Calculated properties

GFN1-xTB (tight binding) run on NbWS2Se2, ultrathin sheet finished: density of states within about 0.4 eV of the Fermi level = 0.572 states/eV per atom